First-principles data

monoclinic ZrO2 (P2_1/c, #14), Mg-N pair (Mg_{Zr}–N_{O}), charge 0, spin 1/2, on the O site with 3 Zr at a mean 2.09 Å, about C1 symmetry, nucleus: Zr with 6 O at 2.05 to 2.31 Å and 1 N at 2.26 Å, 2.26 Å from the atom with the most spin | r2SCAN on HSE06 geometries | e²qQ/h (⁹¹Zr): -29.8 MHz | integrated spin magnetization in the atom's Voronoi volume: -0.005 electrons